Within rev-vdW-DF2, the formation of NH₂* and HF* from NH₃* and F* on the Si-terminated (011) facet of MnP-type RhSi (b < a < c setting) (remark: not checked against measurements) is found to have a surface reaction energy ΔE, each adsorbate in its own cell of 1.56 eV.

Within r2SCAN, Ta migration by the vacancy mechanism in Al (Fm-3m) (path: the lowest for long-range travel, on Al's site, paired with a vacancy of Al) is found to have a migration barrier of 2.28 eV.

The etch step (*N)2(*NH)HfF + H2O(g) → (*N)2HfF(OH)···*NH2 (H2O adding across the Hf-N back bond (to *NH); Hf in place of the reacting Si atom; the site also has a dative bond to *NH) on β-Si₃N₄(0001) with a mixed termination of 6.0 NH₂ nm⁻² and 6.0 NH nm⁻² (1.50 nm² cell) was studied in r2SCAN+rVV10 (remark: charges from the smooth valence density), where its total QTAIM charge of the gas-derived atoms at the transition state equals -0.08 e and its total Bader charge Q of the gas-derived atoms in the adsorbed-product structure equals -0.20 e.

Within r2SCAN on HSE06 geometries, substitutional gallium adjacent to an iron interstitial in diamond cubic Si (charge +1, spin 2, about Cs symmetry, nucleus: Si with 3 Si at 2.35 to 2.37 Å, 1 Ga at 2.44 Å and 1 Fe at 2.81 Å, 2.81 Å from the atom with the most spin) is found to have a N↑ − N↓ in the atom's Voronoi cell of 0.029 electrons.